DFT results

| Crystal | Space group | Case | Functional | Remark | Result | experiment |
|---|---|---|---|---|---|---|
| In3Ga3N2As4 | P3m1 | - | PET-MAD-S 1.6 (machine-learned potential) | without LO-TO splitting | maximum zone-center phonon frequency (no LO-TO splitting) 580 cm⁻¹ | - |
| Au7Cu | Cmmm | - | HSE | doubtful: it relaxed to a cell whose proportions differ from the given one's by over 8% | DOS within ~0.2 eV of EF 0.213 states/eV per atom | - |
| Mg3PN3 | P63/mmc | at 3 GPa | HSE | - | atomic volume 12.6 Å^3/atom | - |
| BaNiS2O8 | R-3 | using the BaNiSe2O8 cell parameters | DFT-LDA | - | largest single-site spin moment (m_max) 1.623 Bohr magnetons | - |
| MgMnO2 | P21/m | +1.5% [100]/[010] shear strain | r²SCAN | - | average nearest-neighbor distance 2.117 Å; d_min(Mg–first shell) 2.095 Å; longest Mg–neighbour distance in the first coordination sphere 2.158 Å | - |
| TaCo4Cu | F-43m | ε_biax = +4.5% in the (001) plane, all other strains zero | GGA-PBEsol | doubtful | net spin moment 0.58 Bohr magnetons per atom | - |
| Ta3Ni2 | I4/mmm | - | MACE-MPA-0 (machine-learned potential) | - | G_Hill 76.12 GPa; Young's modulus (Voigt–Reuss–Hill average) 200.6 GPa; c11 256.6 GPa; c12 165.3 GPa; c13 134.6 GPa; c33 267.5 GPa | - |
| CsAuHgTe2 | Cmme | - | r²SCAN | - | hole effective mass mh* harmonically averaged over directions 0.562 m0; G_Hill 5.18 GPa; Young's modulus (Voigt–Reuss–Hill average) 14.03 GPa; Poisson's ratio (Hill) 0.354; longitudinal wave velocity of the polycrystalline aggregate 1.827 km s⁻¹ | - |
| Na2BeGeP2 | P3m1 | using the Na2BeGeAs2 cell parameters | AK13 | - | median optical transition energy 5.047 eV | - |
| HfZrTi6Mn4 | I4/mmm | pressurized to 10 GPa | CHGNet 0.3.0 (machine-learned potential) | - | atomic volume 14.6 Å^3/atom | - |
| CoNi2Pd2 | I4/mmm | - | MACE-MPA-0 (machine-learned potential) | - | compression modulus 189 GPa | - |
| Mg2Mn2S3Se | Cm | +2% uniaxial strain along [001] | HSE | - | largest single-site spin moment (m_max) 4.476 Bohr magnetons; total energy per atom referenced to zero strain 1.987 meV/atom; uniaxial stress (tension positive) 1.314 GPa | - |
| CdHgMn2S4 | I-42m | - | MACE-MPA-0 (machine-learned potential) | - | lowest Γ-point phonon frequency excluding acoustic modes (imaginary reported as negative) 45.00 cm⁻¹ | - |
| HfSiO4 | I41/amd | - | SCAN | - | calculated energy band gap 5.93 eV | HfSiO4 (amorphous): band gap 6.0 eV |
| B6NP5 | Pmm2 | under biaxial strain of -3% in the (001) plane | HSE | - | calculated smallest valence-to-conduction band gap at the same k-point 1.822 eV; median optical transition energy 7.704 eV; total energy per atom referenced to zero strain 28.04 meV/atom; ⟨σ∥⟩ (tension positive) -14.73 GPa | - |
| LiY2RuO6 | C2/m | pressurized to 20 GPa | PET-OMat-S+D3(BJ) (machine-learned potential) | - | atomic volume 9.9 Å^3/atom | - |
| ZnTl3AsSe4 | P1 | under biaxial strain of +1% in the (001) plane | r²SCAN | - | total energy per atom referenced to zero strain 0.898 meV/atom; ⟨σ∥⟩ (tension positive) 0.522 GPa | - |
| BaNiSe2O8 | R-3 | - | PBE0 | - | largest single-site spin moment (m_max) 1.754 Bohr magnetons | - |
| NiBi2O6 | Pnnm | - | GGA-PBEsol | - | atomic volume 13.9 Å^3/atom | - |
| Hf2Mo | C2/m | - | GGA-PBEsol | - | elastic-constant Debye temperature TD 277.4 K | - |
| Ni7Zn3 | C2/m | AFM, alternating (010) planes | MS1 | - | net spin moment 0.00 Bohr magnetons per atom | - |
| Lu2Pt2In | P4/mbm | - | SevenNet-0 (machine-learned potential) | - | ΔHf -1.14 eV per atom | - |
| InTaO4 | Cmcm | - | GGA-PBEsol | - | calculated energy band gap 3.00 eV | - |
| BaAu4Sb2 | R-3m | - | r²SCAN | - | DOS within ~0.2 eV of EF 0.223 states/eV per atom | - |
| TiRuBi2O8 | Amm2 | - | DFT-LDA | doubtful: it includes the strain energy of another functional's geometry | ΔHf -1.98 eV per atom | - |
| Cd3Be3Se2Te4 | Cm | - | MACE-MPA-0 (machine-learned potential) | - | lowest Γ-point phonon frequency excluding acoustic modes (imaginary reported as negative) 38.07 cm⁻¹ | - |
| Ba3CdO4 | Cmmm | - | GGA-PBEsol | - | atomic volume 18.9 Å^3/atom | - |
| Pb2Si3C2Ge3 | R3m | - | r²SCAN | - | ΔHf 0.50 eV per atom | - |
| Pd4NiAgSn2 | Pmmm | - | HSE | - | atomic volume 15.8 Å^3/atom | - |
| Mg2Y3 | P4/mmm | pressurized to 4.5 GPa | optPBE-vdW | doubtful | refractive index at a wavelength of 193 nm 1.297 | - |
| Co5AlCu | I4mm | - | r²SCAN | - | DOS within ~0.2 eV of EF 0.603 states/eV per atom; near-EF spin polarization -54.89 %; largest single-site spin moment (m_max) 1.907 Bohr magnetons | - |
| Ba2CoOsO6 | Fm-3m | - | r²SCAN | not the ground state | DOS within ~0.2 eV of EF 0.557 states/eV per atom; near-EF spin polarization 60.08 %; largest single-site spin moment (m_max) 2.655 Bohr magnetons | - |